Computed values

VIrCoGa (F-43m, no. 216); mBEEF; DOS near E_F (about ±0.4 eV) 0.295 states/eV per atom; electron spin polarization in an energy window around E_F 86.55 %; largest atomic spin magnetic moment 1.620 Bohr magnetons
ScTi2InC (P4/mmm), neutral C vacancy, 30-atom cell; r2SCAN+SOC; DOS near E_F (about ±0.4 eV) 0.799 states/eV per atom
Ti3C2Si (P63/mmc); DFT-HSE06; DOS near E_F (about ±0.4 eV) 0.253 states/eV per atom
Zr2Pd9Zn (P4/mmm, no. 123), Ta at the Zr position, substitution level 1/4; mBEEF; DOS near E_F (about ±0.4 eV) 0.434 states/eV per atom
Rb2NaHgF6 (Fm-3m), In substituting for Hg, 1 in 4; r2SCAN+SOC (remark: doubtful: the average over energy may be far from the value at the Fermi level itself, and can even change the other way); DOS near E_F (about ±0.4 eV) 0.392 states/eV per atom
CaPtN (P4_2/mmc, no. 131), neutral vacant Ca site, 24-atom supercell; DFT-r2SCAN (remark: doubtful); DOS near E_F (about ±0.4 eV) 0.307 states/eV per atom
ScIrRh6 (Fm-3m, no. 225), Zr at the Sc position, substitution level 1/4; optB88-vdW; DOS near E_F (about ±0.4 eV) 0.933 states/eV per atom
SnZnGe2O6 (R3, no. 146), neutral vacant O site (2-fold site), 40-atom supercell; DFT-PBEsol; DOS near E_F (about ±0.4 eV) 0.043 states/eV per atom
AlB2-type ScB2 (P6/mmm), Pb substituting for Sc, 6.25% Pb; DFT-HSE06; DOS near E_F (about ±0.4 eV) 0.220 states/eV per atom
Ge3Si (R-3); DFT-PBEsol; DOS near E_F (about ±0.4 eV) 0.216 states/eV per atom
Sc2VNi9 (P4/mmm, no. 123); DFT-HSE06; DOS near E_F (about ±0.4 eV) 0.317 states/eV per atom
TiMnTe4 (P-3m1); rVV10; DOS near E_F (about ±0.4 eV) 0.661 states/eV per atom; electron spin polarization in an energy window around E_F -10.58 %; largest atomic spin magnetic moment 3.001 Bohr magnetons
AuCu3In (C2/c, no. 15), Pb at the In position, substitution level 1/6; r2SCAN+rVV10+SOC; DOS near E_F (about ±0.4 eV) 0.274 states/eV per atom
La6PtSe3S2 (P-1, no. 2), neutral vacant Se site (site 2 of 2), 36-atom supercell; r2SCAN+D3(BJ)-ATM; DOS near E_F (about ±0.4 eV) 0.642 states/eV per atom
SrCa3Rh (R-3m, no. 166); DFT-HSE06; DOS near E_F (about ±0.4 eV) 0.631 states/eV per atom
La6SnP2Se3 (P-1, no. 2), Cl at the Se position (site 1 of 2), substitution level 1/9; DFT-r2SCAN; DOS near E_F (about ±0.4 eV) 0.378 states/eV per atom